Simulation summary

Calculations on ZrPtSi3 (space group P2/m) with DFT (r2SCAN) yield a mean density of states in a window of roughly ±0.2 eV centred on EF of 0.241 states/eV per atom. With SevenNet-l3i5 (machine-learned potential), we obtain for SnZrPb2O6 (space group Pm) (+1.5% biaxial strain in the (001) plane, other dimensions held) a total energy per atom referenced to zero strain of 5.343 meV/atom and an average of the two in-plane principal stresses (tension taken as positive) of 3.696 GPa.